First-principles data

Ag$_{2}$CdSnSTe$_{3}$ (Cm, No. 8) by GW (G0W0@r2SCAN) → theoretical smallest valence-to-conduction band gap at the same k-point 0.506 eV
Sn2Pb2S3Se (Pmmm) by r²SCAN (remark: doubtful: the cell and its end members may not have kept one structure) → alloy formation enthalpy from the Pmmm parent compounds Pb$_{4}$S$_{3}$Se and Sn$_{4}$S$_{3}$Se 11.42 meV atom⁻¹
MgTiIrZn (F$\bar{4}$3m, No. 216) by r²SCAN → mean atomic volume 15.1 Å^3/atom
Mg$_{2}$Zn$_{2}$Se$_{3}$Te (Cm, No. 8) by PET-OMAD-S (machine-learned potential) → mean atomic volume 25.7 Å^3/atom
MoRu$_{3}$ (P6$_{3}$/mmc, No. 194) by r²SCAN (remark: without LO-TO splitting) → highest-frequency Γ mode without LO–TO splitting 236 cm-1
BaCdAu$_{2}$Ag (F222, No. 22) by vdW-DF-cx → mean atomic volume 24.0 Å^3/atom
KReCl$_{6}$ (R$\bar{3}$, No. 148) by PET-OMat-S (machine-learned potential) (remark: doubtful: it relaxed to a cell whose proportions differ from the given one's by over 8%) → isotropic shear modulus μ (Hill approximation) 2.19 GPa, polycrystalline Young's modulus (Hill) 5.90 GPa, C11 6.54 GPa, C12 3.87 GPa, C13 6.87 GPa, C33 23.14 GPa
HfTiSi2O8 (I-4m2) by PET-OMAD-S (machine-learned potential) → bulk modulus B 226 GPa
CrFeCoSi (F-43m) by PBEsol+DMFT → highest long-lived on-site d-electron moment in the paramagnetic (PM) phase 1.970 μ_B, maximum short-time (τ = 0) d-shell moment 2.378 μ_B
HfSeTe (F$\bar{4}$3m, No. 216) by GGA-PBEsol → aggregate compressional wave velocity V$_{P}$ 2.853 km s⁻¹, transverse sound velocity v$_{t}$ of the polycrystalline aggregate 1.610 km s⁻¹, Debye temperature (elastic) 176.7 K
ordered Sn$_{0.5}$Ge$_{0.5}$ (Imm2, No. 44) by optB88-vdW (remark: doubtful: it includes the strain energy of another functional's geometry) → E$_{f}$ 0.04 eV atom⁻¹
AuAg$_{2}$Zn (C2/m, No. 12) by r²SCAN → near-Fermi-level density of states (DOS, window half-width ≈ 0.4 eV) 0.275 states/eV per atom
GaAl$_{3}$SeTe$_{5}$ (Pm, No. 6) by rev-vdW-DF2 → E$_{f}$ -0.49 eV atom⁻¹
NaKInGaF$_{6}$ (F$\bar{4}$3m, No. 216) by PET-MAD-S 1.6 (machine-learned potential) → isotropic shear modulus μ (Hill approximation) 22.39 GPa, polycrystalline Young's modulus (Hill) 58.43 GPa, maximum zone-centre vibrational frequency of the computational cell 532.5 cm-1, isotropic Poisson ratio (VRH) 0.305, aggregate compressional wave velocity V$_{P}$ 4.380 km s⁻¹, transverse sound velocity v$_{t}$ of the polycrystalline aggregate 2.320 km s⁻¹
LiRhF$_{4}$ (Cmmm, No. 65), uniaxially strained by +2.4% along [010] by GGA-PBEsol → lowest q = 0 optical phonon frequency ν$_{opt}$ (minus sign if imaginary) 61.02 cm-1
Bi$_{2}$In$_{2}$STe$_{5}$ (R3m, No. 160) by HISS → theoretical smallest valence-to-conduction band gap at the same k-point 1.278 eV
Sr$_{2}$NiAl (R3m, No. 160) by PET-OMat-S (machine-learned potential) → mean atomic volume 32.9 Å^3/atom
Ag$_{2}$HgGeS$_{2}$Te$_{2}$ (C2, No. 5) by DFT-LDA → lowest q = 0 optical phonon frequency ν$_{opt}$ (minus sign if imaginary) 25.91 cm-1
sinoite (disilicon dinitride oxide), under biaxial strain of +1.6% in the (100) plane, other dimensions fixed by GW (G0W0@PBEsol) → theoretical smallest valence-to-conduction band gap at the same k-point 6.867 eV
hcp Zn (P63/mmc), started as hcp by optB88-vdW → resistivity–mean free path product in the basal plane 10.02 10⁻¹⁶ Ω m², out-of-plane (c-axis) ρλ product 7.758 10⁻¹⁶ Ω m²
B$_{5}$N$_{3}$P$_{2}$ (Cm, No. 8) by DFT-LDA → near-Fermi-level density of states (DOS, window half-width ≈ 0.4 eV) 0.138 states/eV per atom
GeTe2 (Fdd2), +3% biaxial strain in the (001) plane, other dimensions held by GLLB-SC → theoretical smallest valence-to-conduction band gap at the same k-point 1.594 eV
LiAgCl$_{2}$ (I$\bar{4}$2d, No. 122) by PBEsol+D3(BJ) → theoretical smallest valence-to-conduction band gap at the same k-point 2.421 eV
Mg$_{2}$TeO$_{5}$ (Cmcm, No. 63) by r2SCAN0 → theoretical smallest valence-to-conduction band gap at the same k-point 5.308 eV